According to r2SCAN with spin–orbit coupling, trigonal ordered Cs1.5K0.5NaBi (P3m1) has an energy separation of the spin-split valence bands of 0.00 meV, a spin splitting of the conduction band of 0.00 meV and a spin-splitting parameter α of the conduction band of 0.06 eV Å.
According to r2SCAN with spin–orbit coupling, monoclinic TlAsO2 (Cc) has an energy separation of the spin-split valence bands of 7 meV, a valence-band spin-splitting constant of 0.08 eV Å, a spin splitting of the conduction band of 13 meV and a spin-splitting parameter α of the conduction band of 0.36 eV Å.